When monoclinic Al3GaIn2ScN7 (Cm) is calculated with MACE-MPA-0 (machine-learned potential), the G_Hill is 70.66 GPa, the polycrystalline Young's modulus (Hill) is 183.6 GPa, the highest phonon frequency at q = 0 for the cell used in the calculation is 727.2 cm⁻¹, the formation energy referenced to the Cm phases of ScGa3Al3N7 and ScIn3Al3N7 is 1.876 meV atom⁻¹, the Poisson's ratio (Voigt–Reuss–Hill average) is 0.299 and the polycrystalline longitudinal sound velocity is 7.089 km/s.
We ran GGA-PBEsol on zinc-blende GeC (F-43m) and found that its G_Hill is 150.0 GPa, its polycrystalline Young's modulus (Hill) is 356.7 GPa, its mixing energy relative to C and Ge in the Fd-3m structure is 375.3 meV atom⁻¹, its Poisson's ratio (Voigt–Reuss–Hill average) is 0.189, its polycrystalline longitudinal sound velocity is 8.170 km/s and its isotropic aggregate VS is 5.062 km/s.
When rhombohedral InBi2ScO6 (R3) is calculated with GGA-PBEsol, the G_Hill is 41.97 GPa, the polycrystalline Young's modulus (Hill) is 111.3 GPa, the elastic constant C11 is 198.5 GPa and the elastic constant C12 is 118.9 GPa.
We ran r²SCAN on monoclinic HgAg2GeO2Te2 (C2) and found that its G_Hill is 14.49 GPa, its polycrystalline Young's modulus (Hill) is 40.16 GPa, its highest phonon frequency at q = 0 for the cell used in the calculation is 701.2 cm⁻¹, its Poisson's ratio (Voigt–Reuss–Hill average) is 0.385, its polycrystalline longitudinal sound velocity is 3.242 km/s and its isotropic aggregate VS is 1.400 km/s.
We ran SevenNet-0 (machine-learned potential) on monoclinic Mg8SiGe3O16 (Pm) and found that its G_Hill is 61.98 GPa, its polycrystalline Young's modulus (Hill) is 157.0 GPa, its highest phonon frequency at q = 0 for the cell used in the calculation is 911.2 cm⁻¹, its formation energy referenced to the Pnma phases of Mg2SiO4 and Mg2GeO4 is 2.051 meV atom⁻¹, its Poisson's ratio (Voigt–Reuss–Hill average) is 0.266 and its polycrystalline longitudinal sound velocity is 7.250 km/s.
We ran MACE-MPA-0 (machine-learned potential) on monoclinic Lu2Ge2O7 (C2/m) and found that its G_Hill is 53.29 GPa, its polycrystalline Young's modulus (Hill) is 142.1 GPa, its Poisson's ratio (Voigt–Reuss–Hill average) is 0.333, its polycrystalline longitudinal sound velocity is 5.642 km/s, its isotropic aggregate VS is 2.824 km/s and its Debye characteristic temperature from elastic data is 394.0 K.
When HgZnTe2 (P3m1) is calculated with GGA-PBEsol, the G_Hill is 17.16 GPa, the polycrystalline Young's modulus (Hill) is 45.61 GPa, the elastic constant C11 is 66.51 GPa, the elastic constant C12 is 34.63 GPa, the elastic constant C13 is 28.42 GPa and the elastic constant C33 is 85.74 GPa.
When orthorhombic Al3Ir2La (Cmcm) is calculated with PET-OMat-S (machine-learned potential), the G_Hill is 47.72 GPa, the polycrystalline Young's modulus (Hill) is 126.3 GPa, the Poisson's ratio (Voigt–Reuss–Hill average) is 0.323, the polycrystalline longitudinal sound velocity is 4.506 km/s, the isotropic aggregate VS is 2.304 km/s and the Debye characteristic temperature from elastic data is 290.0 K.
When tetragonal Al12AuPtSr2 (I4/mmm) is calculated with PET-MAD-S 1.6 (machine-learned potential), the G_Hill is 47.31 GPa, the polycrystalline Young's modulus (Hill) is 118.0 GPa, the highest phonon frequency at q = 0 for the cell used in the calculation is 406.1 cm⁻¹, the formation energy referenced to the P4/mmm phases of SrPtAl6 and SrAuAl6 is -4.977 meV atom⁻¹, the Poisson's ratio (Voigt–Reuss–Hill average) is 0.247 and the polycrystalline longitudinal sound velocity is 5.546 km/s.
When orthorhombic Al2IrCoO8 (Immm) is calculated with MACE-MPA-0 (machine-learned potential), the G_Hill is 72.13 GPa, the polycrystalline Young's modulus (Hill) is 186.6 GPa, the highest phonon frequency at q = 0 for the cell used in the calculation is 731.0 cm⁻¹, the formation energy referenced to the Cmmm phases of IrAlO4 and CoAlO4 is -51.27 meV atom⁻¹, the Poisson's ratio (Voigt–Reuss–Hill average) is 0.293 and the polycrystalline longitudinal sound velocity is 6.344 km/s.
We ran PET-OMat-S (machine-learned potential) on cubic Nb3TaB4 (Pm-3m) and found that its G_Hill is 131.5 GPa, its polycrystalline Young's modulus (Hill) is 331.0 GPa, its highest phonon frequency at q = 0 for the cell used in the calculation is 576.1 cm⁻¹, its formation energy referenced to the Fm-3m phases of TaB and NbB is -0.407 meV atom⁻¹, its Poisson's ratio (Voigt–Reuss–Hill average) is 0.258 and its polycrystalline longitudinal sound velocity is 6.898 km/s.
When monoclinic Ca4SrO5 (C2/m) is calculated with SevenNet-0 (machine-learned potential), the G_Hill is 64.11 GPa, the polycrystalline Young's modulus (Hill) is 157.3 GPa, the Poisson's ratio (Voigt–Reuss–Hill average) is 0.227, the polycrystalline longitudinal sound velocity is 7.033 km/s, the isotropic aggregate VS is 4.181 km/s and the Debye characteristic temperature from elastic data is 560.8 K.
We ran Stillinger-Weber (force field) on monoclinic Zn4Cd2STe5 (Cm) and found that its G_Hill is 23.25 GPa, its polycrystalline Young's modulus (Hill) is 60.96 GPa, its Poisson's ratio (Voigt–Reuss–Hill average) is 0.311, its polycrystalline longitudinal sound velocity is 3.892 km/s, its isotropic aggregate VS is 2.039 km/s and its Debye characteristic temperature from elastic data is 222.0 K.
We ran MACE-MPA-0 (machine-learned potential) on monoclinic Ni3CoFe (Cm) and found that its G_Hill is 96.13 GPa, its polycrystalline Young's modulus (Hill) is 248.1 GPa, its highest phonon frequency at q = 0 for the cell used in the calculation is 241.2 cm⁻¹, its formation energy referenced to the C2/m phases of Fe2Ni3 and Co2Ni3 is -11.12 meV atom⁻¹, its Poisson's ratio (Voigt–Reuss–Hill average) is 0.291 and its polycrystalline longitudinal sound velocity is 6.132 km/s.
We ran PET-OMat-S (machine-learned potential) on monoclinic Al4Cu4WTa3 (Cm) and found that its G_Hill is 99.18 GPa, its polycrystalline Young's modulus (Hill) is 248.9 GPa and its Poisson's ratio (Voigt–Reuss–Hill average) is 0.255.
We ran rigid-ion Morse (force field) on Ba3Sr2CaO6 (P-62m) and found that its G_Hill is 31.81 GPa, its polycrystalline Young's modulus (Hill) is 82.38 GPa, its highest phonon frequency at q = 0 for the cell used in the calculation is 516.0 cm⁻¹, its formation energy referenced to the P-6m2 phases of BaSrO2 and BaCaO2 is 6.819 meV atom⁻¹, its Poisson's ratio (Voigt–Reuss–Hill average) is 0.295 and its polycrystalline longitudinal sound velocity is 4.463 km/s.